Calculated properties

Task: estimate the r2SCAN result for Cu₂SrGeS₄ (I4̄2m).
Answer: in-plane (ab) hole effective mass 0.88 m_e and c-axis hole effective mass 0.90 m_e

Task: estimate the r²SCAN+rVV10 result for KRbSiS₃ (C2/m).
Answer: hole eff. mass (17° from [101]) 3.8 m_e, mh* (∥ b) 3.9 m_e and hole eff. mass (5° from [101̄]) 6.2 m_e